Calculations on a vanadium-on-Ti substitution in anatase (TiO2) (charge 0, spin 1/2, about Cs symmetry, nucleus: V with 6 O at 1.77 to 2.08 Å, part of the defect and with the most spin) with PBEsol on HSE06 geometries (remark: not checked against measurements) yield a quadrupole coupling constant e²qQ/h for ⁵¹V of -3.92 MHz.
With DD-PBE0 on HSE06 geometries, we obtain for P on Si's site next to vanadium (V, which isn't a vacancy) on Si's site in 4H-SiC [P63mc] (4H polytype, charge +1, spin 1/2, on the quasi-cubic site of Si and the quasi-cubic site of Si, about C1 symmetry, nucleus: V with 4 C at 1.95 to 2.00 Å, part of the defect and with the most spin) (remark: not checked against measurements) a quadrupole coupling constant e²qQ/h for ⁵¹V of -5.74 MHz.